- adsorbed COOH on a molybdenum (321) surface already covered with 1.2 ethylbenzene molecules per square nanometer, 1.67 nm² cell, PhEt: ethylbenzene: optB88-vdW//rev-vdW-DF2 (remark: the same calculation in rev-vdW-DF2 missed its lab check on clean surfaces; the clean surface's cell may differ in width) change in adsorption energy from the clean surface (positive if weaker) -0.08 eV
- m-zirconium(IV) oxide, lithium on the zirconium site (Li_Zr), charge -2, spin 1/2, about C1 symmetry, nucleus: O with 2 Zr at 2.17 to 2.23 Å and 1 Li at 2.18 Å, with the most spin: HSE06 (remark: this charge is never the stable one) isotropic ¹⁷O hyperfine coupling a -40.7 MHz, axial ¹⁷O hyperfine coupling b (A∥ = a + 2b) -130 MHz, quadrupole coupling eQVzz/h of ¹⁷O -15.7 MHz, field-gradient asymmetry η 0.08, net spin on the atom (in its Voronoi cell) 0.900 electrons, net s spin on the atom (in its PAW sphere) 0.012 electrons
- dissociative attachment of an electron to the isolated 1:1 pyridine adduct of Ru(CO)4 to give the Ru(CO)4⁻ anion and free pyridine, py: pyridine: PBE0-D3(BJ)//ωB97X-D3(BJ) (remark: not checked against measurements) thermochemical threshold energy at 0 K -0.87 eV
- Ge (germanium), pair made of substitutional nitrogen and the vacancy (N_Ge–V_Ge), at the measured lattice, charge -3, C3v symmetry, local vibrational mode: the only one, 2-fold degenerate: r2SCAN (remark: a nearby empty level may soften the modes too much) isotope shift of the harmonic wavenumber (¹⁵N in place of ¹⁴N at the defect's N) -16.9 cm-1
- amorphous GaZnO_x (Ga/Zn = 1/5), Zn atom (bonded to 4 O; 2.64 Å from the defect) at an O vacancy (charge +2; the missing O was bonded to 4 Zn; nearest metals Zn at 2.0 Å, Zn at 2.2 Å, Zn at 2.6 Å, Zn at 2.9 Å and Zn at 3.3 Å): LAK on r2SCAN geometries (remark: such values missed their lab check; a learned potential made the glass; the sign means little, as η is near 1) quadrupole coupling C_Q of ⁶⁷Zn 11.5 MHz
- amorphous InGaZnO_x (In/Ga/Zn molar ratio 3/2/1), O atom (bonded to 1 In, 1 Ga and 1 Zn; 3.20 Å from the defect) at an O vacancy (charge +2; the missing O was bonded to 1 Ga and 3 Zn; nearest metals Zn at 2.4 Å, Zn at 2.5 Å, Zn at 2.6 Å, Ga at 2.7 Å and In at 3.1 Å): LAK on r2SCAN geometries (remark: such values missed their lab check; a learned potential made the glass) quadrupole coupling C_Q of ¹⁷O 3.63 MHz
- clean CaO(100), reaction Ca* + 2 Hhfac(g) → Ca vacancy holding 2 H + Ca(hfac)2(g) at a top Ca atom (originally bonded to 5 O), simulation cell with a 1.37 nm² cross-section parallel to the surface: rev-vdW-DF2//r2SCAN+rVV10 (remark: r2SCAN+rVV10 missed its lab check on which materials etch) overall reaction energy per atom removed -0.94 eV
- amorphous In-Ga-Zn oxide (In:Ga:Zn = 1:1:2), O atom (bonded to 3 In and 1 Zn; 2.57 Å from the defect) at an O vacancy (charge 0; the missing O was bonded to 1 In, 1 Ga and 2 Zn; nearest metals Ga at 1.6 Å, In at 1.6 Å, Zn at 2.7 Å, Zn at 2.9 Å and Ga at 3.1 Å): HSE06 on r2SCAN geometries (remark: such values missed their lab check; a learned potential made the glass) quadrupole coupling C_Q of ¹⁷O -2.14 MHz
- second transition state in the aqueous cleavage of the Si-O bond of SiF3-OGa(OH)2(H2O) (a cluster model of a silicate of Ga) by HF2⁻, 3 further explicit waters, etchant at 1 mol/L, associative path; at this point: 2 H transfers: ωB97M-V/SMD//B3LYP-D4 Si-O Wiberg bond order (bond to the leaving group) 0.65, intrinsic atomic orbital charge on the central Si 2.06 e, intrinsic atomic orbital charge on the leaving O -0.89 e
- 4H-carborundum, pair made of phosphorus on the carbon site and phosphorus on the silicon site (P_C–P_Si), 4H polytype, charge +1, spin 1/2, on the hexagonal site of C and the quasi-cubic site of Si, about Cs symmetry, nucleus: Si with 4 C at 1.88 to 1.89 Å, 2.77 Å from the atom with the most spin, mean of 2 alike: DD-PBE0 on HSE06 geometries (remark: this charge is never the stable one; the isotropic part lacks core polarization) isotropic ²⁹Si hyperfine coupling a -15.3 MHz, axial ²⁹Si hyperfine coupling b (A∥ = a + 2b) -1.17 MHz
- O2 on alpha-Al2O3(1-102) bearing 4.1 singly coordinated OH and 4.1 bridging OH per nm², 0.82 intact molecules per nm²: r2SCAN+rVV10 shortest bond from adsorbate O to surface Al 2.25 Å, largest change in O-O bond length on adsorption 0.002 Å
- Re on Zr's site in amorphous Zr41Si11N48, mean over sites: r2SCAN (remark: not checked against measurements; a learned potential made the glass) substitution energy (against bulk Re and bulk Zr) 4.10 eV